Calculated properties

bare InP(110) following chlorine adsorption, 10.9 × 10¹⁴ cm⁻² Cl added, removal of one surface atom as PCl3(g), 1.47 nm² cell by RPBE//r²SCAN+rVV10 (remark: not checked against measurements; a rebuilt layer, which a real surface needn't reach; an upper bound) -> removal energy (at the easiest site found, with any ligands taken from the surface) 1.02 eV
HF/α-Al2O3(0001) adsorption system (7.3 molecules nm⁻², initially clean surface), removal of one surface atom as H2O(g), 1.37 nm² cell by r²SCAN+rVV10 (remark: not checked against measurements; a rebuilt layer, which a real surface needn't reach; an upper bound) -> removal energy (at the easiest site found, with any ligands taken from the surface) 2.06 eV
Cl-covered Pd(100) at a coverage of 13.2 Cl atoms/nm², starting from the clean surface, removal of one surface atom as PdCl2(g), 1.21 nm² cell by r²SCAN+rVV10 (remark: not checked against measurements; a rebuilt layer, which a real surface needn't reach; an upper bound; its electronic state is in doubt; r2SCAN+rVV10's magnetism here may be an artefact) -> removal energy (at the easiest site found, with any ligands taken from the surface) 3.13 eV
amorphous InGaZnO4 with 3.4 HF nm⁻² adsorbed on the clean surface, removal of one surface atom as H2O(g), 1.16 nm² cell by r²SCAN+rVV10 (remark: not checked against measurements; a rebuilt layer, which a real surface needn't reach; an upper bound; one patch of a glass that a learned potential made) -> removal energy (at the easiest site found, with any ligands taken from the surface) 2.30 eV
hydroxylated monoclinic ZrO2 (001) surface with 7.5 bridging OH/nm², after uptake of 5.6 HCl/nm², removal of one surface atom as H2O(g), 1.07 nm² cell by HSE06//r²SCAN+rVV10 (remark: not checked against measurements; a rebuilt layer, which a real surface needn't reach; an upper bound) -> removal energy (at the easiest site found, with any ligands taken from the surface) 0.94 eV
diamond(111), with one H on each top C atom, after replacing 13.7 H per nm² by F, removal of one surface atom as CF2(g), 0.88 nm² cell by HSE06//r²SCAN+rVV10 (remark: not checked against measurements; an upper bound) -> removal energy (at the easiest site found, with any ligands taken from the surface) 8.31 eV
hydroxylated MgO(111), with 13.1 bridging OH per nm², after replacing 9.8 OH per nm² by Br, removal of one surface atom as MgBr2(g), 0.92 nm² cell by rev-vdW-DF2//r²SCAN+rVV10 (remark: not checked against measurements; a rebuilt layer, which a real surface needn't reach; an upper bound) -> removal energy (at the easiest site found, with any ligands taken from the surface) 1.81 eV
H-passivated Ge(111) (one H per top Ge atom) in which 7.2 H/nm² have been swapped for F, removal of one surface atom as GeF4(g), 1.25 nm² cell by HSE06//r²SCAN+rVV10 (remark: not checked against measurements; an upper bound; its electronic state is in doubt) -> removal energy (at the easiest site found, with any ligands taken from the surface) 3.88 eV
α-quartz SiO2(10-10) with 7.6 vicinal silanols per nm², after adsorbing 3.1 HF per nm², removal of one surface atom as H2O(g), 1.31 nm² cell by rev-vdW-DF2//r²SCAN+rVV10 (remark: not checked against measurements; an upper bound) -> removal energy (at the easiest site found, with any ligands taken from the surface) 0.53 eV
initially bare anatase TiO2(001), after replacing 3.1 O per nm² by 2 F each, removal of one surface atom as TiF4(g), 1.28 nm² cell by RPBE//r²SCAN+rVV10 (remark: not checked against measurements; an upper bound; the starting surface has a lower form) -> removal energy (at the easiest site found, with any ligands taken from the surface) 2.72 eV
F-covered Ru(10-10) at a coverage of 17.4 F atoms/nm², starting from the clean surface, removal of one surface atom as RuF5(g), 0.92 nm² cell by rev-vdW-DF2//r²SCAN+rVV10 (remark: not checked against measurements; a rebuilt layer, which a real surface needn't reach; an upper bound; its electronic state is in doubt; r2SCAN+rVV10's magnetism here may be an artefact) -> removal energy (at the easiest site found, with any ligands taken from the surface) 1.62 eV
4H-SiC(11-20), clean before adsorbing 14.9 Cl nm⁻², removal of one surface atom as CCl4(g), 1.07 nm² cell by RPBE//r²SCAN+rVV10 (remark: not checked against measurements; a rebuilt layer, which a real surface needn't reach; an upper bound) -> removal energy (at the easiest site found, with any ligands taken from the surface) 5.25 eV
O-covered Ag(100) at a coverage of 9.0 O atoms/nm², starting from the clean surface, removal of one surface atom as Ag(g), 1.33 nm² cell by rev-vdW-DF2//r²SCAN+rVV10 (remark: not checked against measurements; a rebuilt layer, which a real surface needn't reach; an upper bound) -> removal energy (at the easiest site found, with any ligands taken from the surface) 3.11 eV
clean (10-10) surface of AlN following HCl adsorption to a coverage of 9.7 molecules/nm², removal of one surface atom as NH3(g), 0.93 nm² cell by r²SCAN+rVV10 (remark: not checked against measurements; a rebuilt layer, which a real surface needn't reach; an upper bound) -> removal energy (at the easiest site found, with any ligands taken from the surface) 4.64 eV
bare GaAs(110) following hydrogen adsorption, 8.9 × 10¹⁴ cm⁻² H added, removal of one surface atom as AsH3(g), 1.35 nm² cell by HSE06//r²SCAN+rVV10 (remark: not checked against measurements; an upper bound) -> removal energy (at the easiest site found, with any ligands taken from the surface) 2.52 eV